formula & system & functional & remark & C_Q(⁷¹Ga) [MHz] \\
\hline
am-Ga$_2$O$_3$ & Ga atom (bonded to 4 O; 3.22 Å from the defect) at an O vacancy holding two H (charge 0; as two H on metals; the missing O was bonded to 3 Ga; nearest metals Ga at 1.7 Å, Ga at 2.1 Å, Ga at 2.9 Å, Ga at 3.2 Å and Ga at 3.5 Å) & HSE06 on r2SCAN geometries & such values missed their lab check; a learned potential made the glass & -23.4 \\
a-GaZnO (Ga:Zn = 5:1) & Ga atom (bonded to 4 O; 3.10 Å from the defect) at interstitial H (charge -1; as H on metal; nearest metals Ga at 1.7 Å, Zn at 1.7 Å, Ga at 3.0 Å, Ga at 3.1 Å and Ga at 3.2 Å) & LAK on r2SCAN geometries & such values missed their lab check; a learned potential made the glass; usually not the lowest form at this charge; includes a lasting rearrangement of the glass & -13.6 \\
a-InGaO (In:Ga = 1:5) & Ga atom (bonded to 4 O; 3.52 Å from the defect) at an O vacancy holding one H (charge -1; as H on metal; the missing O was bonded to 1 In and 2 Ga; nearest metals In at 1.9 Å, Ga at 2.0 Å, Ga at 2.8 Å, Ga at 3.5 Å and Ga at 3.6 Å) & HSE06 on r2SCAN geometries & such values missed their lab check; a learned potential made the glass; it may ionize in a larger cell; metals trap two of the electrons, and in HSE06 such forms are almost never as stable as charge +1 & 16.4 \\